Relaxed structures from a DFT study of randomly placed Sb atoms on Ta sites in Ta (Im-3m); 3.0 per 100 lattice sites

They can include metastable forms, forms that only their symmetry keeps from distorting, and reference structures, such as a clean host or a free molecule. Many lattices were held, and may come from another functional. Learned potentials proposed many of the starting structures, and made any amorphous part.

A periodic cell (6 Sb and 194 Ta atoms), relaxed in PBEsol with the lattice free:
200
Lattice="-3.279 -6.5522 -13.1106 3.2632 -13.116 6.5649 -14.7658 -1.6574 4.9287" pbc="T T T"
Ta -4.93 -8.192 -11.448
Ta -6.571 -9.837 -9.822
Ta -3.294 -9.84 -9.82
Ta -6.564 -6.559 -9.832
Ta -3.289 -6.56 -9.823
Ta -1.648 -14.755 -8.178
Ta -8.209 -11.484 -8.18
Ta -4.931 -11.475 -8.192
Ta -1.644 -11.472 -8.157
Ta -11.489 -8.172 -8.18
Ta -8.208 -8.199 -8.19
Ta -4.91 -8.183 -8.199
Ta -1.64 -8.192 -8.18
Ta -4.932 -4.917 -8.184
Ta -14.805 -8.148 -8.141
Ta -9.874 -13.182 -6.568
Ta -6.534 -13.162 -6.593
Ta -9.904 -9.798 -6.608
Ta -6.521 -9.792 -6.592
Ta -13.126 -6.574 -6.552
Ta -3.282 -6.553 -6.554
Ta -6.579 -16.391 -6.55
Ta -3.274 -16.393 -6.537
Ta -13.124 -13.147 -6.51
Ta -3.298 -13.112 -6.538
Ta -16.425 -9.846 -6.515
Ta -13.123 -9.85 -6.505
Ta -3.296 -9.838 -6.534
Ta -9.83 -6.561 -6.545
Ta -6.568 -6.568 -6.545
Ta -8.204 -18.032 -4.903
Ta -4.912 -18.02 -4.91
Ta -1.644 -18.038 -4.911
Ta -14.78 -14.778 -4.892
Ta -11.489 -14.779 -4.888
Ta -8.211 -14.763 -4.895
Ta -4.928 -14.766 -4.906
Ta -1.664 -14.743 -4.904
Ta -14.78 -11.492 -4.89
Ta -11.497 -11.485 -4.912
Sb -8.213 -11.466 -4.914
Ta -4.925 -11.48 -4.914
Ta -1.633 -11.476 -4.906
Ta -14.769 -8.201 -4.906
Ta -11.499 -8.204 -4.915
Ta -8.199 -8.201 -4.913
Ta -4.922 -8.192 -4.912
Ta -1.674 -8.219 -4.931
Ta -8.211 -4.924 -4.918
Ta -4.921 -4.913 -4.91
Ta -1.64 -4.91 -4.918
Ta -13.148 -16.41 -3.265
Ta -9.843 -16.403 -3.283
Ta -6.572 -16.398 -3.276
Ta -3.286 -16.39 -3.273
Ta -0.013 -16.389 -3.271
Ta -13.15 -13.116 -3.268
Ta -3.298 -13.114 -3.259
Ta -0.007 -13.11 -3.272
Ta -13.12 -9.854 -3.257
Ta -3.297 -9.847 -3.268
Ta -16.423 -6.59 -3.25
Ta -13.125 -6.567 -3.28
Ta -9.82 -6.593 -3.263
Ta -6.571 -6.559 -3.285
Ta -3.286 -6.551 -3.273
Ta -6.561 -3.28 -3.274
Ta -3.269 -3.283 -3.279
Ta -9.868 -19.633 -3.246
Ta -6.513 -19.649 -3.231
Ta -9.895 -13.165 -3.225
Ta -6.512 -13.139 -3.24
Ta -9.906 -9.805 -3.233
Ta -6.521 -9.81 -3.216
Ta -11.545 -18.085 -1.652
Ta -8.17 -18.089 -1.667
Ta -8.192 -14.744 -1.682
Ta -1.635 -8.187 -1.651
Ta -11.495 -4.934 -1.655
Ta -4.923 -4.94 -1.66
Ta -14.771 -18.054 -1.619
Ta -4.919 -18.013 -1.611
Ta -14.767 -14.771 -1.613
Ta -4.923 -14.778 -1.62
Ta -1.638 -14.768 -1.647
Ta -11.544 -14.746 -1.645
Ta -14.771 -11.491 -1.625
Ta -11.493 -11.494 -1.622
Ta -8.217 -11.486 -1.621
Ta -4.923 -11.478 -1.629
Ta -1.646 -11.478 -1.638
Ta -14.758 -8.21 -1.623
Ta -11.505 -8.195 -1.6
Ta -8.223 -8.182 -1.645
Ta -4.915 -8.176 -1.614
Ta -14.758 -4.927 -1.627
Ta -8.196 -4.923 -1.626
Ta -1.654 -4.917 -1.632
Ta -1.646 -1.641 -1.645
Ta -13.163 -19.678 0.04
Ta -13.141 -16.409 0.015
Sb -9.854 -16.413 0.035
Ta -6.569 -16.398 0.021
Ta -3.292 -16.39 0.016
Ta -0.016 -16.392 0.016
Ta -6.624 -13.153 -0.038
Ta -3.246 -13.155 -0.03
Ta -13.138 -13.123 0.015
Ta -9.848 -13.107 0.014
Ta -0.012 -13.113 0.01
Ta -13.133 -9.859 0.012
Ta -9.827 -9.856 -0.009
Ta -6.621 -9.79 -0.035
Ta -3.246 -9.795 -0.039
Ta -0.003 -9.834 0.001
Ta -13.146 -6.587 -0.012
Ta -9.845 -6.553 0.004
Ta -6.557 -6.567 0.008
Ta -3.288 -6.559 0.013
Ta -9.832 -3.279 -0.048
Ta -6.521 -3.345 -0.025
Ta -3.279 -3.285 0.001
Ta -0.044 -3.247 0.046
Ta -0.056 -6.605 0.052
Ta -11.477 -4.91 1.514
Sb -8.095 -1.54 1.545
Ta -4.943 -14.768 1.638
Ta 1.61 -14.734 1.628
Sb -4.934 -11.47 1.64
Ta -1.64 -11.479 1.641
Ta -14.827 -8.265 1.604
Ta -11.442 -8.251 1.602
Ta -4.938 -8.19 1.643
Ta -8.2 -4.965 1.644
Ta -14.807 -4.884 1.602
Ta -4.934 -4.911 1.64
Ta -4.901 -1.636 1.628
Ta -11.545 -18.095 1.708
Ta -8.172 -18.088 1.706
Ta -1.649 -14.762 1.653
Ta -11.539 -14.718 1.7
Ta -8.164 -14.718 1.692
Ta -14.772 -11.488 1.657
Ta -11.505 -11.486 1.653
Ta -8.221 -11.483 1.654
Ta -8.223 -8.188 1.657
Ta -1.668 -8.208 1.66
Ta -1.655 -4.919 1.651
Ta -13.14 -16.407 3.303
Ta -9.863 -16.4 3.294
Ta -6.568 -16.393 3.289
Ta -3.26 -13.163 3.327
Ta -13.153 -13.12 3.31
Ta -9.847 -13.121 3.286
Ta -6.596 -13.141 3.35
Ta -0.011 -13.12 3.276
Ta -13.136 -9.861 3.286
Ta -9.853 -9.857 3.289
Ta -6.625 -9.795 3.326
Ta -3.251 -9.788 3.319
Ta -0.01 -9.837 3.286
Sb -13.136 -6.578 3.261
Ta -9.887 -6.556 3.296
Ta -6.563 -6.561 3.291
Ta -3.301 -6.559 3.291
Ta -0.005 -6.559 3.279
Ta -13.119 -3.319 3.302
Ta -6.519 -3.309 3.31
Sb -9.972 -3.415 3.413
Ta -11.493 -14.766 4.915
Ta -8.232 -14.776 4.943
Ta -4.922 -14.756 4.917
Ta -1.627 -14.777 4.928
Ta -11.501 -11.485 4.933
Ta -8.239 -11.466 4.921
Ta -4.934 -11.47 4.919
Ta 1.638 -11.488 4.926
Ta -1.618 -11.449 4.901
Ta -8.255 -8.202 4.932
Ta -4.939 -8.208 4.92
Ta -1.613 -8.199 4.929
Ta -14.756 -1.675 4.929
Ta -11.464 -8.249 4.971
Ta -8.163 -4.976 4.964
Ta -11.558 -4.997 5.104
Ta -6.629 -13.083 6.524
Ta -3.21 -13.026 6.466
Ta -9.855 -16.394 6.575
Ta -13.111 -13.141 6.577
Ta -9.867 -13.112 6.562
Ta -0.001 -13.117 6.564
Ta -13.135 -9.864 6.575
Ta -9.845 -9.873 6.602
Ta -6.575 -9.851 6.553
Ta -13.169 -6.609 6.625
Ta -11.488 -14.786 8.221
Ta -8.251 -14.759 8.2
Ta -11.498 -11.503 8.217
Ta -8.218 -11.497 8.213
Ta -9.869 -13.145 9.839

A periodic cell (6 Sb and 194 Ta atoms), relaxed in PBEsol with the lattice free:
200
Lattice="0.0095 -6.5628 -13.1156 -13.1186 -6.5483 3.2811 -6.5651 13.1157 -6.5479" pbc="T T T"
Ta -8.228 4.876 -18.067
Ta -13.152 0.035 -16.35
Ta -9.83 0.02 -16.362
Ta -6.578 0.059 -16.4
Ta -13.115 3.287 -16.375
Ta -9.842 3.283 -16.373
Ta -6.56 3.258 -16.378
Sb -6.553 6.558 -16.347
Ta -18.017 -1.658 -14.753
Sb -4.912 -1.659 -14.773
Ta -8.207 -1.648 -14.756
Ta -17.996 1.687 -14.788
Ta -8.201 1.654 -14.751
Ta -4.906 1.657 -14.753
Ta -14.777 -1.628 -14.732
Ta -11.468 -1.615 -14.719
Ta -14.771 1.647 -14.732
Ta -11.479 1.65 -14.739
Ta -11.47 4.917 -14.737
Ta -8.245 4.87 -14.696
Ta -3.273 -6.554 -13.113
Ta -16.393 -3.279 -13.11
Ta -13.12 -3.276 -13.116
Ta -9.826 -3.284 -13.117
Ta -6.598 -3.337 -13.083
Ta -3.241 -3.316 -13.098
Ta -16.388 0.011 -13.093
Ta -13.126 0.036 -13.113
Ta -9.828 0.003 -13.109
Ta -3.22 0.029 -13.081
Ta -6.577 0.051 -13.094
Ta -16.397 3.293 -13.095
Ta -13.118 3.291 -13.099
Ta -9.849 3.258 -13.079
Ta -6.555 3.276 -13.098
Ta -9.84 6.558 -13.108
Ta -6.563 6.555 -13.102
Ta -6.56 9.831 -13.105
Ta -14.737 -8.201 -11.477
Ta -11.464 -8.187 -11.477
Ta -8.195 -8.192 -11.473
Ta -4.902 -8.198 -11.472
Ta -11.522 -4.963 -11.528
Ta -8.169 -4.986 -11.506
Ta -14.743 -4.911 -11.469
Ta -4.91 -4.935 -11.468
Ta -1.651 -4.909 -11.493
Ta -4.893 -1.668 -11.498
Ta -14.76 -1.625 -11.46
Ta -11.54 -1.623 -11.528
Ta -8.148 -1.622 -11.526
Ta -14.763 1.65 -11.462
Ta -11.474 1.637 -11.453
Ta -8.193 1.64 -11.459
Ta -4.896 1.64 -11.478
Ta -14.764 4.922 -11.457
Ta -11.491 4.938 -11.464
Ta -8.191 4.92 -11.458
Ta -4.914 4.92 -11.508
Ta -8.195 8.191 -11.469
Ta -17.979 -1.669 -11.418
Ta -17.985 1.699 -11.408
Ta -6.465 -0.089 -9.928
Ta -9.889 -0.027 -9.872
Ta -9.839 3.3 -9.861
Ta -6.511 3.331 -9.856
Ta -13.119 -9.833 -9.838
Ta -9.819 -9.824 -9.849
Ta -13.118 -6.561 -9.847
Ta -9.837 -6.569 -9.836
Ta -6.555 -6.561 -9.833
Ta -3.284 -6.567 -9.831
Ta -16.378 -3.3 -9.818
Ta -13.126 -3.28 -9.838
Sb -9.837 -3.287 -9.848
Ta -6.536 -3.287 -9.844
Ta -3.261 -3.291 -9.844
Ta -16.385 0.017 -9.806
Ta -13.123 -0.002 -9.829
Ta -3.266 -0.005 -9.848
Ta -16.375 3.307 -9.791
Ta -13.109 3.279 -9.815
Ta -3.283 3.286 -9.822
Ta -13.149 6.593 -9.847
Ta -9.838 6.551 -9.819
Ta -6.542 6.563 -9.822
Ta -6.558 9.828 -9.819
Sb -8.086 1.526 -8.29
Ta -11.494 4.979 -8.254
Ta -14.739 -8.204 -8.194
Ta -11.474 -8.193 -8.195
Ta -8.198 -8.181 -8.194
Ta -11.523 -4.966 -8.157
Ta -8.155 -4.966 -8.164
Ta -14.731 -4.899 -8.18
Ta -4.91 -4.922 -8.205
Ta -4.909 -1.655 -8.198
Ta -14.749 -1.64 -8.187
Ta -11.493 -1.613 -8.176
Ta -8.136 -1.631 -8.161
Ta -1.631 -1.65 -8.206
Ta -18.045 1.643 -8.183
Ta -11.501 1.622 -8.2
Ta -4.901 1.627 -8.204
Ta -14.749 1.653 -8.182
Ta -18.06 4.945 -8.198
Ta -14.754 4.929 -8.186
Ta -4.925 4.914 -8.193
Ta -8.181 4.968 -8.198
Ta -11.476 8.201 -8.178
Ta -8.21 8.191 -8.181
Ta -4.94 8.193 -8.191
Ta -1.683 -4.876 -8.148
Ta -13.106 -9.821 -6.555
Ta -9.835 -6.551 -6.559
Ta -13.121 -3.277 -6.553
Ta -9.827 -3.278 -6.556
Ta -6.55 -3.279 -6.567
Ta -16.435 -0.037 -6.583
Ta -13.087 -0.009 -6.571
Ta -3.282 -0.009 -6.57
Ta -16.453 3.322 -6.578
Ta -13.094 3.348 -6.581
Ta -3.282 3.27 -6.557
Ta -9.854 9.834 -6.562
Ta -6.555 9.837 -6.554
Ta -13.13 -6.566 -6.538
Ta -6.533 -6.575 -6.539
Ta -3.288 -3.268 -6.541
Ta -9.864 -0.036 -6.54
Ta -6.5 -0.022 -6.493
Ta -6.515 3.3 -6.531
Ta -16.401 6.564 -6.543
Ta -13.141 6.581 -6.548
Ta -9.849 6.581 -6.533
Ta -6.555 6.553 -6.543
Sb -9.958 3.41 -6.444
Ta -11.465 -8.198 -4.919
Ta -14.754 -4.926 -4.915
Ta -11.473 -4.911 -4.932
Ta -8.197 -4.904 -4.931
Ta -4.912 -4.915 -4.919
Ta -11.484 -1.65 -4.909
Ta -4.891 -1.666 -4.9
Ta -14.763 -1.648 -4.913
Ta -8.201 -1.635 -4.924
Ta -1.634 -1.643 -4.911
Sb -14.757 1.648 -4.904
Ta -11.506 1.598 -4.866
Ta -8.202 1.626 -4.914
Ta -4.926 1.631 -4.925
Ta -18.042 4.926 -4.905
Ta -14.768 4.945 -4.911
Ta -4.933 4.91 -4.89
Ta -8.153 4.968 -4.867
Ta -14.77 8.228 -4.909
Ta -11.485 8.208 -4.898
Ta -8.221 8.227 -4.922
Ta -4.93 8.213 -4.912
Ta -11.568 5.023 -4.812
Ta -9.83 -6.553 -3.278
Ta -13.112 -6.55 -3.274
Ta -13.119 -3.274 -3.288
Ta -9.836 -3.28 -3.275
Ta -6.563 -3.275 -3.279
Ta -3.266 -3.275 -3.28
Ta -9.847 0.004 -3.291
Ta -6.561 -0.012 -3.274
Ta -3.279 0.008 -3.275
Ta -6.623 3.23 -3.343
Ta -3.226 3.217 -3.321
Ta -16.44 3.314 -3.252
Ta -9.855 3.296 -3.267
Ta -16.413 6.564 -3.274
Ta -13.099 -0.058 -3.225
Ta -16.455 -0.041 -3.221
Ta -13.104 3.332 -3.214
Ta -14.742 -4.936 -1.656
Ta -8.209 -1.629 -1.651
Ta -11.478 -4.91 -1.633
Ta -8.201 -4.906 -1.638
Ta -11.456 -1.658 -1.626
Ta -14.758 -1.644 -1.639
Ta -4.93 -1.641 -1.641
Ta -1.633 -1.643 -1.631
Ta -11.478 1.647 -1.634
Ta -8.223 1.642 -1.641
Ta -4.92 1.628 -1.645
Ta -1.633 1.629 -1.638
Ta -14.757 1.661 -1.644
Ta -13.115 -6.552 -0.002
Ta -13.122 -3.274 0.011
Ta -9.846 -3.274 0.001
Ta -6.564 -3.265 0.008
Ta -13.141 -0.009 -0.021
Ta -9.844 0.004 -0.006
Ta -6.545 -0.01 -0.029
Ta -16.351 0.053 -0.05
Ta -11.485 -4.908 1.649
Ta -13.115 -6.552 3.26

A periodic cell (6 Sb and 194 Ta atoms), relaxed in PBEsol with the lattice free:
200
Lattice="0.0004 -6.541 13.1134 -0.0001 -13.128 -6.5795 16.3905 -0.0001 0.0004" pbc="T T T"
Ta 9.826 -13.116 -6.556
Ta 4.886 -11.457 -4.955
Ta 1.633 -11.477 -4.932
Ta 8.199 -11.489 -4.93
Ta 11.482 -11.471 -4.939
Ta 14.753 -11.487 -4.919
Ta 0.007 -13.131 -3.298
Ta 3.24 -13.093 -3.252
Ta 9.843 -13.069 -3.314
Ta 13.104 -13.128 -3.291
Ta 6.555 -13.016 -3.319
Ta 3.263 -9.855 -3.296
Ta -0.001 -9.842 -3.294
Ta 6.547 -9.848 -3.296
Ta 9.827 -9.839 -3.298
Ta 13.105 -9.841 -3.293
Ta 9.855 -6.61 -3.279
Ta 6.521 -6.61 -3.245
Ta 1.627 -14.762 -1.663
Ta 4.928 -14.752 -1.665
Ta 14.752 -14.767 -1.665
Ta 4.898 -11.46 -1.658
Ta 11.472 -11.49 -1.661
Ta 14.756 -11.492 -1.665
Ta 8.183 -8.185 -1.662
Ta 14.756 -8.198 -1.663
Ta 14.759 -4.915 -1.653
Ta 11.504 -14.748 -1.645
Ta 1.617 -11.459 -1.637
Ta 8.197 -11.45 -1.631
Ta 4.927 -8.25 -1.593
Ta 1.59 -8.246 -1.605
Ta 11.479 -8.215 -1.648
Ta 11.522 -4.978 -1.607
Ta 1.579 -4.899 -1.63
Ta 4.962 -4.88 -1.623
Ta 8.188 -4.947 -1.641
Sb 8.096 -14.645 -1.546
Ta 0.002 -16.395 -0.027
Ta 9.855 -16.415 0.034
Ta 3.273 -13.129 -0.027
Ta 9.896 -13.074 0.032
Ta 13.119 -13.109 -0.007
Ta 16.388 -13.132 -0.027
Ta 6.575 -9.85 0.009
Ta 16.372 -9.858 0.008
Ta 3.271 -9.83 -0.007
Ta 9.83 -9.847 -0.015
Ta 13.103 -9.841 -0.025
Ta 0 -6.555 0
Ta 6.529 -6.581 -0.017
Ta 9.832 -6.575 -0.03
Ta 13.163 -6.614 -0.019
Ta 3.272 -6.542 0.01
Ta 3.231 -3.328 -0.049
Ta 6.61 -3.299 -0.025
Ta 9.854 -3.277 0.001
Ta 13.142 -3.281 -0.002
Ta 16.386 -3.259 0.017
Ta 0.021 -0.01 0.003
Ta 6.456 -13.025 0.073
Ta 11.569 -5.017 1.535
Ta 1.634 -14.756 1.617
Ta 4.905 -14.758 1.635
Ta 8.186 -14.752 1.631
Ta 11.475 -14.76 1.609
Ta 14.749 -14.763 1.613
Ta 1.635 -11.485 1.622
Ta 8.193 -11.465 1.628
Ta 11.493 -11.458 1.65
Ta 14.759 -11.487 1.621
Ta 1.639 -8.195 1.628
Ta 4.924 -8.197 1.632
Ta 8.2 -8.191 1.632
Ta 11.464 -8.211 1.635
Ta 14.755 -8.203 1.634
Ta 8.152 -4.961 1.594
Ta 1.641 -4.921 1.638
Ta 4.916 -4.925 1.625
Ta 14.766 -4.919 1.64
Ta 1.646 -1.635 1.642
Sb 4.905 -1.649 1.647
Ta 8.186 -1.613 1.606
Ta 11.522 -1.587 1.612
Ta 14.748 -1.64 1.65
Ta 4.874 -11.448 1.662
Ta 3.27 -16.395 3.248
Ta 6.556 -16.395 3.243
Ta 3.262 -13.118 3.248
Sb 9.937 -3.389 3.158
Ta 0.009 -16.394 3.256
Ta 9.823 -16.377 3.252
Ta 13.118 -16.385 3.252
Ta 6.554 -13.119 3.259
Ta 9.841 -13.114 3.259
Ta 13.105 -13.115 3.264
Ta 16.382 -13.115 3.26
Ta 9.827 -9.854 3.273
Ta 0.011 -9.835 3.27
Ta 3.265 -9.832 3.269
Ta 6.553 -9.829 3.277
Ta 13.118 -9.846 3.274
Ta 0.003 -6.556 3.267
Ta 9.851 -6.574 3.259
Ta 13.121 -6.574 3.276
Ta 3.281 -6.541 3.284
Ta 6.567 -6.546 3.27
Ta 6.579 -3.355 3.32
Ta 0.026 -3.275 3.278
Ta 3.234 -3.311 3.327
Ta 13.129 -3.283 3.271
Ta 1.628 -18.014 4.869
Ta 4.922 -18.032 4.883
Ta 8.21 -18.019 4.877
Ta 11.462 -18.025 4.895
Ta 14.765 -18.026 4.897
Ta 4.88 -14.779 4.873
Ta 8.195 -14.765 4.895
Ta 11.493 -14.771 4.876
Ta 1.629 -14.744 4.909
Ta 14.756 -14.738 4.902
Ta 1.639 -11.479 4.913
Ta 4.902 -11.474 4.901
Ta 8.189 -11.481 4.884
Ta 11.469 -11.471 4.912
Ta 14.75 -11.473 4.911
Ta 1.643 -8.191 4.908
Ta 4.897 -8.173 4.886
Ta 8.203 -8.196 4.909
Ta 11.487 -8.182 4.901
Ta 14.762 -8.204 4.913
Ta 8.218 -4.964 4.948
Ta 1.627 -4.926 4.93
Ta 4.936 -4.914 4.917
Ta 14.744 -4.907 4.908
Ta 11.509 -4.946 4.974
Ta 6.478 -13.2 6.449
Ta 3.221 -19.636 6.479
Ta 6.551 -19.607 6.515
Ta 3.272 -16.399 6.538
Ta 6.578 -16.41 6.52
Ta 9.833 -16.375 6.539
Ta 16.369 -16.407 6.522
Ta 9.894 -13.152 6.495
Ta 3.269 -13.106 6.535
Ta 13.114 -13.12 6.532
Ta 3.28 -9.828 6.549
Ta 6.547 -9.762 6.493
Ta 9.854 -9.813 6.503
Ta 16.369 -9.815 6.533
Ta 3.286 -3.268 6.542
Ta 13.168 -19.618 6.55
Ta 13.103 -16.378 6.551
Ta 16.376 -13.101 6.551
Ta 13.108 -9.837 6.556
Ta 0.009 -6.551 6.552
Ta 3.28 -6.557 6.555
Ta 6.535 -6.554 6.557
Ta 9.836 -6.552 6.554
Ta 13.15 -6.548 6.551
Ta 6.515 -3.331 6.595
Ta 13.108 -3.269 6.554
Ta 1.586 -14.797 8.132
Ta 4.937 -14.784 8.141
Sb 8.101 -11.573 8.079
Ta 1.582 -11.423 8.146
Ta 4.935 -11.432 8.119
Ta 11.513 -8.149 8.13
Ta 8.178 -14.762 8.17
Ta 11.467 -14.737 8.187
Ta 14.754 -14.742 8.189
Ta 11.503 -11.481 8.174
Ta 14.754 -11.464 8.195
Ta 1.645 -8.203 8.197
Ta 4.934 -8.195 8.182
Ta 14.742 -8.184 8.197
Ta 8.192 -8.148 8.181
Ta 1.644 -4.91 8.188
Ta 4.899 -4.933 8.213
Ta 8.198 -4.913 8.197
Ta 11.487 -4.922 8.204
Ta 14.761 -4.898 8.188
Sb 3.274 -13.108 9.817
Ta 13.093 -13.104 9.818
Ta 16.376 -13.105 9.82
Ta 0.008 -9.821 9.823
Ta 3.28 -9.82 9.827
Ta 6.522 -9.807 9.844
Ta 13.127 -9.814 9.837
Ta 6.563 -6.556 9.837
Ta 0.001 -6.547 9.831
Ta 3.28 -6.547 9.827
Ta 9.849 -6.535 9.845
Ta 13.123 -6.527 9.83
Sb 9.956 -9.704 9.95
Ta 1.639 -8.198 11.456
Ta 4.91 -8.18 11.472
Ta 14.764 -8.182 11.465
Ta 8.147 -8.146 11.513
Ta 11.572 -8.077 11.581
